Computed values

## NaGaO2 (R-3m), using the AgGaO2 cell parameters
HSE06 results
computed band-gap energy: 2.68 eV

## SrPt4As6 (C2/c)
HSE06 results
computed band-gap energy: 0.43 eV